## dehydrated amorphous SiO₂ with strained, exposed Si sites and 1.4 free OH/nm², C atom (in C4H13N2Si; bonded to 3 H and N; one of 4 alike) of reacted SiH(NMe2)3 (split into C4H13N2Si (on O) and C2H6N (on Si)), coverage 0.69 per nm²
r2SCAN ΔSCF on r2SCAN+rVV10 geometries results
remark: not checked against measurements; one small patch, and a learned potential made the glass; the surface is metastable, as it has a lower form; other products may be lower
chemical shift ΔEb of the C 1s core level relative to C with 3 H and one N as bonded neighbours in an isolated HSi(NMe2)3 molecule: 0.13 eV
initial-state C 1s binding-energy shift vs. C bound to 3 H and N in gas-phase tris(dimethylamino)silane (TDMAS): 0.77 eV
final-state (screening) part of the C 1s shift (relative to C bonded to 3 H and N in gaseous SiH(NMe2)3): -0.64 eV